DFT results

Formula; Case; Theory; Remark; Etch product desorption energy [eV]
(100) surface of β-ZrF4 with one ZrF4 unit added; reaction ZrI3* + F* → ZrFI3(g) at the added Zr atom (originally bonded to 6 F), A = 1.54 nm² per surface cell; RPBE//r2SCAN+rVV10; not checked against measurements; -0.69